Simulation summary

r2SCAN predicts that LaY$_2$In$_6$ (P6/mmm) has a bandwidth of hyperbolic dispersion of 0.00 eV and a ⟨ε$_2$^inter⟩ (800–2500 nm) of 35.

r2SCAN gives ErRhGa (Pnma) a bandwidth of hyperbolic dispersion of 0.00 eV and a ⟨ε$_2$^inter⟩ (800–2500 nm) of 39.

r2SCAN gives BaScPd$_2$Ga$_2$ (P$\bar{3}$m1) a bandwidth of hyperbolic dispersion of 0.07 eV and a ⟨ε$_2$^inter⟩ (800–2500 nm) of 27.

r2SCAN predicts that LaPdCuGa$_2$ (I$\bar{4}$m2) has a bandwidth of hyperbolic dispersion of 0.00 eV and a ⟨ε$_2$^inter⟩ (800–2500 nm) of 34.